Computed values

a parallel bilayer of MgCl2 on ZrS2 in AbC AbC stacking, sites lettered from the bottom, anions in capitals, strained to a common lattice | r²SCAN+rVV10 (remark: not checked against measurements) | interlayer gap Δz between the interfacial atomic planes: 3.081 angstrom | out-of-plane potential difference (top minus bottom, in vacuum): 93.1 mV | rigid-layer shear mode frequency: 20.3 1/cm | rigid-layer breathing mode frequency: 41.1 1/cm | transferred electron density Δn (bottom layer → top layer): -2.29 ×10¹² cm⁻²
antiparallel bilayer of CdI2-type PbCl2 with AbC AcB stacking, sites labeled bottom to top, uppercase for anions and lowercase for cations | r²SCAN+rVV10 | interlayer gap Δz between the interfacial atomic planes: 2.674 angstrom | rigid-layer shear mode frequency: 18.8 1/cm | rigid-layer breathing mode frequency: 26.2 1/cm
bilayer of GaSe-type Ga2SeTe (Te-Ga-Ga-Se from the bottom) on ZrSe2 in AbC AccA stacking, stacking sequence read from the bottom up, capital letters denote anions, lattice-matched by strain | LDA (remark: not checked against measurements; rough, as the gap is nearly or fully closed) | interlayer gap Δz between the interfacial atomic planes: 3.032 angstrom | out-of-plane potential difference (top minus bottom, in vacuum): 146.6 mV | rigid-layer shear mode frequency: 17.1 1/cm | rigid-layer breathing mode frequency: 32.2 1/cm
ZrSSe (S-Zr-Se from the bottom) on PtSe2 bilayer with both layers on AbC sites, stacking sequence read from the bottom up, capital letters denote anions, lattice-matched by strain | optB86b-vdW (remark: not checked against measurements; sensitive to the choice of valence shells) | interlayer gap Δz between the interfacial atomic planes: 2.882 angstrom